First-principles data

K₂CaTe₂ [Ibam, #72] / PBEsol (remark: without LO-TO splitting) / top optical phonon 248 cm-1
Ce₃CrN [Pm3̄m, #221] / MACE-MPA-0 (machine-learned potential) (remark: without LO-TO splitting) / top optical phonon 357 cm-1